amorphous HfO₂ with 6.7×10¹⁴ OH/cm², reaction O-H* + ZnEt2 → O-ZnEt* + C2H6 (ZnEt2 = diethylzinc) at a full inhibitor layer of (dimethylamino)trimethylsilane (bound by SiMe3(NMe2) + H* → SiC3H9* + C2H7N; 2.5 per nm²), less one molecule per cell,, lateral cell area 1.19 nm², under 10 Pa of gas by transition-state theory on HSE06-D3(BJ)//r²SCAN+rVV10 (remark: not checked against measurements; one patch of a glass that a learned potential made; with estimated vibrations) → log₁₀ of the net reaction rate per surface site (s⁻¹) at 150 °C, side reactions ignored 4.4, log₁₀ of the net reaction rate per surface site (s⁻¹) at 250 °C, side reactions ignored 4.3, log₁₀ of the net reaction rate per surface site (s⁻¹) at 350 °C, side reactions ignored 4.3